Calculated properties

When LaCaAsTe [R3m, rhombohedral] is calculated with r2SCAN+rVV10, the upper limit of the phonon spectrum is 235 cm^-1, the zone-center wavenumber ν_LO of the highest longitudinal mode is 234 cm^-1, the phonon band centre is 127 cm^-1, the Debye temperature from the first moment of the phonon density of states is 243 K, the maximum phonon gap width Δω_max is 0 cm^-1 and the ZPVE is 23.6 meV atom⁻¹.
When Al2Sr3Si2 [Immm, orthorhombic] is calculated with r²SCAN, the Sr-projected ⟨ω_ph⟩ is 104 cm^-1, the Al-projected ⟨ω_ph⟩ is 245 cm^-1 and the Si-projected ⟨ω_ph⟩ is 218 cm^-1.